Computed values

Zr(NMe2)4 adsorbed on 4H-SiC(0001), with one OH on each top Si atom, molecular adsorption, coverage 1.02 nm⁻²; rev-vdW-DF2//r²SCAN+rVV10 (remark: not checked against measurements; an idealized termination; at best metastable, as a reacted form is lower in r2SCAN+rVV10); E_slab+ads − E_slab − E_ads,free: -0.84 eV
cyclo[CH2CH2CH2CHCH] adsorbed on N-terminated ε-TaN(10-11); rev-vdW-DF2 (remark: this method missed its lab check); chemisorption or physisorption energy (negative if bound): -2.04 eV; formation energy relative to CH4(g) and H2(g): 2.77 eV